[transition-state theory on r2SCAN+rVV10 (no better than guessing on published processes)] bare Cu(111) versus methylated amorphous SiO2 (a model of SiOCH), with 2.8 Si-CH3 and 1.4 OH per nm², initial uptake of bis(ethylcyclopentadienyl)ruthenium after the inhibitor aniline (100 Pa; a layer with a one-molecule gap in each cell wherever it stays), precursor at 10 Pa (remark: this method missed its lab check on sticking probabilities; first steps on ideal surfaces, not a film's selectivity; one patch of a glass that a learned potential made; the limits are for a further step that takes 1 s or no time; the slab may have a lower form; this approach missed its lab check on selectivity; uptake on Cu(111) is rough; uptake on SiOCH is rough): lower estimate of log10 of the relative uptake rate, Cu(111) vs. SiOCH, at T = 150 °C = -2.9, orders of magnitude by which uptake on Cu(111) is faster than on SiOCH at 150 °C, upper limit = 1.1